{"formula": "Rh₄CuCoO₈", "sg": "F-43m", "case": "uniaxial strain ε = -0.75% along [001]", "xc": "PBEsol", "remark": "doubtful", "D(E) averaged from about 0.4 eV below to about 0.4 eV above EF [states/eV per atom]": 0.435, "spin polarization around the Fermi energy [%]": -26.35}
{"formula": "HfNbGe2O8", "sg": "P-4m2", "case": "at 3 GPa", "xc": "PBE", "D(E) averaged from about 0.4 eV below to about 0.4 eV above EF [states/eV per atom]": 0.177}
{"formula": "1T-TiLiS₂", "xc": "PBEsol", "D(E) averaged from about 0.4 eV below to about 0.4 eV above EF [states/eV per atom]": 0.446}
{"formula": "spinel Ni₂MgO₄", "xc": "LDA", "D(E) averaged from about 0.4 eV below to about 0.4 eV above EF [states/eV per atom]": 0.603, "spin polarization around the Fermi energy [%]": 73.30, "largest single-site spin moment (m_max) [μ_B]": 0.725}
{"formula": "AlIn₃Au₂", "sg": "Cmmm", "xc": "PBE", "remark": "doubtful", "D(E) averaged from about 0.4 eV below to about 0.4 eV above EF [states/eV per atom]": 0.297}
{"formula": "Ni₆Pt₃Fe₂Mn", "sg": "Pmm2", "case": "+4.5% [001]/[100] shear strain", "xc": "r2SCAN", "D(E) averaged from about 0.4 eV below to about 0.4 eV above EF [states/eV per atom]": 0.510, "spin polarization around the Fermi energy [%]": -40.33, "largest single-site spin moment (m_max) [μ_B]": 3.711}
{"formula": "Ti₂TaHfO₈", "sg": "Cmmm", "xc": "PBE", "remark": "doubtful", "D(E) averaged from about 0.4 eV below to about 0.4 eV above EF [states/eV per atom]": 0.332, "spin polarization around the Fermi energy [%]": 64.56}
{"formula": "LiC12", "sg": "P6/mmm", "case": "+2.4% uniaxial strain along [1-100]", "xc": "r2SCAN", "D(E) averaged from about 0.4 eV below to about 0.4 eV above EF [states/eV per atom]": 0.124}
{"formula": "InF2", "case": "sheet", "xc": "BLYP", "D(E) averaged from about 0.4 eV below to about 0.4 eV above EF [states/eV per atom]": 0.325}
{"formula": "Zr2NbN3", "sg": "Cmcm", "xc": "TPSS", "D(E) averaged from about 0.4 eV below to about 0.4 eV above EF [states/eV per atom]": 0.402}
{"formula": "Mo₂WTaSe₈", "sg": "Pmm2", "case": "(010) plane strained biaxially by +2.25%", "xc": "vdW-DF-cx", "D(E) averaged from about 0.4 eV below to about 0.4 eV above EF [states/eV per atom]": 0.239}
{"formula": "Cu6B2C3O3", "sg": "Pmm2", "xc": "PBE", "D(E) averaged from about 0.4 eV below to about 0.4 eV above EF [states/eV per atom]": 0.338}
{"formula": "Al₃Ni₃Zr₂Y", "sg": "Imm2", "xc": "PBE", "D(E) averaged from about 0.4 eV below to about 0.4 eV above EF [states/eV per atom]": 0.595, "E − E(Amm2 ordering) [meV/atom]": 2.069}
{"formula": "NbCrN₂", "sg": "P4/mmm", "case": "NM calculation", "xc": "AM05", "D(E) averaged from about 0.4 eV below to about 0.4 eV above EF [states/eV per atom]": 0.988}
{"formula": "Mo₂WTaSi₈", "sg": "Cmm2", "case": "pressure: 6 GPa", "xc": "PBE+rVV10L", "D(E) averaged from about 0.4 eV below to about 0.4 eV above EF [states/eV per atom]": 0.234}
{"formula": "TaVSi4", "sg": "P2", "case": "+1% biaxial strain in the (001) plane", "xc": "LDA", "D(E) averaged from about 0.4 eV below to about 0.4 eV above EF [states/eV per atom]": 0.391, "strain energy [meV/atom]": 3.915, "avg. in-plane stress (+ = tension) [GPa]": 4.617}